Task: estimate the r2SCAN result for triclinic EuMoO4Cl [P-1].
Answer: mean Bader basin volume (Eu) 15.3 Å³, mean Bader basin volume (Mo) 11.0 Å³, mean Bader basin volume (O) 16.7 Å³ and mean Bader basin volume (Cl) 31.7 Å³